When Hf3InN in Cmcm is calculated with the RPA on the bulk modulus (on r²SCAN's orbitals), the bulk modulus K calculated within the RPA is 150 GPa.